Simulation summary

Task: estimate the the study of adsorption in HSE06+D4 (starting from r²SCAN+rVV10's structures) result for the (0001) face of rhombohedral AgNiVO₄ [R3̄, no. 148] (slab: large).
Answer: adsorption energy of CO by HSE06+D4 -1.05 eV